First-principles data

orthorhombic C2HfSi in Pmm2
functional: LDA
DOS near EF (about ±0.2 eV): 0.377 states/eV per atom

monoclinic MoS8Sn2Ti in P2/m
functional: BEEF-vdW
theoretical VBM–CBM gap: 0.00 eV

monoclinic Pt5Ti3 in P2/m
functional: HSE06
net spin moment: 0.00 μB/atom

orthorhombic AgCsO2 in Cmcm
functional: GW (G0W0 from HSE06)
theoretical VBM–CBM gap: 3.83 eV